A surface O atom (bonded to 3 Hf, and to O of the adsorbate; 1.7 Å below the adsorbate-free surface's top heavy atom) beside adsorbed atomic O on hydroxylated monoclinic (-111) HfO2 with surface densities of 2.3 × 10¹⁴ cm⁻² terminal OH, 2.3 × 10¹⁴ cm⁻² bridging OH and 2.3 × 10¹⁴ cm⁻² H2O (adsorbate coverage of 0.76 per nm²) was studied in PBEsol ΔSCF on r2SCAN+rVV10 geometries (remark: its lab check passed, but had no case like this; less sure, as electrons probably drifted into a level that the hole pulls down), where its core-level O 1s binding energy (from the vacuum level of the adsorbate-free surface, calibrated to one measured line) equals 537.37 eV and its core-level O 1s binding-energy shift (relative to the substrate's own line) equals 2.48 eV.
An O atom (in C3H9O4Si; bonded to 2 O) of the adsorbed product of the step O-SiMe2(OMe)* + O3 → O-SiMe(OMe)(OOOMe)* (earlier: SiMe2(OMe)2 binds at O-H and loses OMe as MeOH) on α-cristobalite SiO2(101) slab with single (Q3) silanols at a coverage of 4.9 nm⁻² (adsorbate coverage of 0.61 per nm²) was studied in PBEsol ΔSCF on r2SCAN+rVV10 geometries (remark: its lab check passed, but had no case like this; the product may have lower forms; less sure, as electrons probably drifted into a level that the hole pulls down), where its core-level O 1s binding energy (from the vacuum level of the adsorbate-free surface, calibrated to one measured line) equals 540.88 eV and its core-level O 1s binding-energy shift (relative to the substrate's own line) equals 2.94 eV.
Within HSE06 ΔSCF on r2SCAN+rVV10 geometries, an O atom (bonded to C, and to Zr of the surface) of intact adsorbed W(CO)6 on OH-terminated m-ZrO2(-111) (4.5 bridging OH nm⁻²) (adsorbate coverage of 0.75 per nm²) (remark: its lab check passed, but had no case like this) is found to have a core-level O 1s binding energy (from the vacuum level of the adsorbate-free surface, calibrated to one measured line) of 539.03 eV and a core-level O 1s binding-energy shift (relative to the substrate's own line) of 4.40 eV.
Within PBEsol ΔSCF on r2SCAN+rVV10 geometries, a surface O atom (bonded to Zn, and to Si of the adsorbate; accepting 2 H bonds from O; 0.1 Å above the adsorbate-free surface's top heavy atom) beside the adsorbed product of the step O-H* + Si2Cl6 → O-Si(SiCl3)Cl2* + HCl (SiCl3 = trichlorosilyl) on hydroxylated w-ZnO(10-10), 3.0 OH_t + 3.0 OH_b + 3.0 H2O per nm² (adsorbate coverage of 0.75 per nm²) (remark: its lab check passed, but had no case like this; the product may have lower forms) is found to have a core-level O 1s binding energy (from the vacuum level of the adsorbate-free surface, calibrated to one measured line) of 535.72 eV and a core-level O 1s binding-energy shift (relative to the substrate's own line) of 0.67 eV.
Within PBEsol ΔSCF on r2SCAN+rVV10 geometries, an O atom (bonded to C and Si; one of 3 alike) of intact adsorbed Si(OEt)4 on Al2O3 (amorphous, 7.2 surface OH per nm²) (adsorbate coverage of 0.45 per nm²) (remark: its lab check passed, but had no case like this; one small patch, and a learned potential made the glass; the surface is metastable, as it has a lower form) is found to have a core-level O 1s binding energy (from the vacuum level of the adsorbate-free surface, calibrated to one measured line) of 538.06 eV and a core-level O 1s binding-energy shift (relative to the substrate's own line) of 2.02 eV.